DFT results

According to r2SCAN+rVV10, ZrRu₂O₇ (space group P2/c) has a net magnetic moment μ of 0.00 μB per atom. At the DFT-r2SCAN level, Cu5TeS4 (space group Pm) shows a net magnetic moment μ of 0.00 μB per atom. At the DFT-r2SCAN level, V₅Ru₂Pt₃ (space group P4/mmm) (remark: the magnetic order is undecided) shows a net magnetic moment μ of 0.04 μB per atom. According to DFT-r2SCAN, vanadium dioxyfluoride (VO₂F) (space group C2) has a net magnetic moment μ of 0.00 μB per atom. According to r2SCAN+rVV10, VSe₅ (space group Cmcm) has a net magnetic moment μ of 0.00 μB per atom. According to r2SCAN+rVV10, Ti₄CO₂ (space group P3̄m1) has a net magnetic moment μ of 0.00 μB per atom. At the DFT-r2SCAN level, Lu₂ZnS₄ (space group Fd3̄m) shows a net magnetic moment μ of 0.00 μB per atom. According to r2SCAN+rVV10, Cu2Hg2SnSe5 (space group P21) has a net magnetic moment μ of 0.00 μB per atom. At the DFT-r2SCAN level, La₂NbO₅ (space group P4/m) (remark: the magnetic order is undecided) shows a net magnetic moment μ of 0.03 μB per atom. At the DFT-HSE06 level, ZnGaAlAs₂S (space group P3m1) shows a net magnetic moment μ of 0.00 μB per atom. According to DFT-r2SCAN, SmCoSi₂ (space group Cmcm) (remark: 4f moments left out) has a net magnetic moment μ of 0.00 μB per atom. According to DFT-r2SCAN, YGe3N5 (space group C2) has a net magnetic moment μ of 0.00 μB per atom. At the r2SCAN+rVV10 level, TeSeO₄ (space group P2₁) shows a net magnetic moment μ of 0.00 μB per atom. According to DFT-r2SCAN, Ba₂Cu₂Se₃ (space group Cm) has a net magnetic moment μ of 0.00 μB per atom. At the DFT-r2SCAN level, NaCa6Mn7Te14 (space group P-3) (remark: the magnetic order is undecided) shows a net magnetic moment μ of 1.21 μB per atom. At the DFT-r2SCAN level, NiMnTi2N4 (space group Pmm2) shows a net magnetic moment μ of 0.00 μB per atom.